Simulation summary

Compound & Symmetry & System & Theory & Remark & E$_{form}$ [eV] \\
\hline
Tl2PdCuF6 & I4/mmm & neutral F vacancy, 30-atom cell, from the pure elements & r2SCAN & doubtful: it includes the strain energy of another functional's geometry & 2.86 \\
ordered Sn$_{0.75}$Ge$_{0.25}$S$_{0.75}$Se$_{1.25}$ & P3m1 & neutral Se vacancy (site 3 of 5), 48-atom cell, from the pure elements & LDA & doubtful: it includes the strain energy of another functional's geometry & 1.39 \\
CdZn$_5$O$_6$ & C222 & neutral Zn vacancy (site 2 of 3), 24-atom cell, from the pure elements & MACE-MPA-0 (machine-learned potential) & - & 4.92 \\
In$_5$AlAs$_2$Sb$_4$ & P1 & neutral Sb vacancy (site 4 of 4), 36-atom cell, from the pure elements & PET-OMAD-S (machine-learned potential) & - & 2.55 \\
TaRuPt$_2$ & P4/mmm & neutral O interstitial defect, 32-atom cell, from the pure elements & MACE-MPA-0 (machine-learned potential) & - & 0.01 \\
Sr$_2$Zr$_2$Sb$_2$OF$_2$ & I4/mmm & neutral F interstitial, 36-atom cell, from the pure elements & r2SCAN+SOC & doubtful: it includes the strain energy of another functional's geometry & -3.32 \\
Cd$_2$Hg$_5$Te$_7$ & I-4m2 & neutral Cd vacancy, 28-atom cell, from the pure elements & TM & doubtful: it includes the strain energy of another functional's geometry & 2.28 \\
ordered Ta$_{1.5}$Nb$_{1.5}$WC$_2$ & P3m1 & neutral Ta vacancy (site 2 of 3), 48-atom cell, from the pure elements & rev-vdW-DF2 & doubtful: it includes the strain energy of another functional's geometry & 4.65 \\
SrPb$_2$O$_2$Cl$_2$ & C2/m & neutral Li interstitial defect, 28-atom cell, from the pure elements & rSCAN & doubtful: it includes the strain energy of another functional's geometry & -0.25 \\
YSc$_7$N$_8$ & Fm-3m & neutral N vacancy (next to 6 Sc), 32-atom cell, from the pure elements & r2SCAN+SOC & doubtful & 3.83 \\
Cd2HgZnS4 & Pmm2 & neutral Hg-on-Zn antisite, 32-atom cell, from the pure elements & r2SCAN+SOC & doubtful: it includes the strain energy of another functional's geometry & 1.43 \\
CdZn$_5$S$_6$ & R3 & neutral S interstitial, 24-atom cell, from the pure elements & PET-OMat-S (machine-learned potential) & - & 1.66 \\
Ag$_{10}$In$_3$SnSb$_2$ & Pm & neutral Sb vacancy (next to 5 Ag, 2 In and 2 Sn), 32-atom cell, from the pure elements & r2SCAN & - & 0.68 \\
TaPd$_6$Bi & P4/mmm & neutral Pd vacancy (next to 8 Pd and 4 Ta), 32-atom cell, from the pure elements & r2SCAN+SOC & doubtful: it includes the strain energy of another functional's geometry & 1.85 \\
TiPt$_3$S$_8$ & P-3m1 & neutral S vacancy (site 2 of 4), 48-atom cell, from the pure elements & PET-OMat-S+D3(BJ) (machine-learned potential) & - & 2.25 \\
YAgSnTe$_3$ & P2$_1$/m & neutral antisite Y on the Ag sublattice, 24-atom cell, from the pure elements & BLYP & doubtful: it includes the strain energy of another functional's geometry & -0.73 \\
BaMo$_6$Te$_8$ & R-3 & neutral antisite Mo on the Te sublattice (3-fold site), 30-atom cell, from the pure elements & PBEsol & - & 3.89 \\
HfBr$_2$I$_2$ & P2/c & neutral Hf vacancy, 30-atom cell, from the pure elements & rVV10 & - & 7.36 \\
Cs2AsBr5 & I4mm & neutral Br vacancy (site 2 of 2), 32-atom cell, from the pure elements & PET-OMat-S (machine-learned potential) & - & 1.69 \\
Sc$_2$IrAg & Fm-3m & neutral Ag vacancy, 32-atom cell, from the pure elements & PBEsol & - & 0.51 \\
Ti$_4$RuNi$_3$Si$_4$ & Pm & neutral antisite Si on the Ti sublattice (site 2 of 4), 24-atom cell, from the pure elements & PBEsol & - & 2.30 \\
Ge2Si5C5Sn2 & R3m & neutral Ge vacancy (site 1 of 2), 42-atom cell, from the pure elements & LDA & doubtful: it includes the strain energy of another functional's geometry & 0.50 \\
SnGe$_5$Se$_3$Te$_3$ & Cm & neutral Sn interstitial, 36-atom cell, from the pure elements & MS-PBEl & doubtful: it includes the strain energy of another functional's geometry & 1.56 \\
YScN$_2$ & Pmmm & neutral N vacancy (next to 2 Sc and 4 Y), 24-atom cell, from the pure elements & r2SCAN & - & 3.96 \\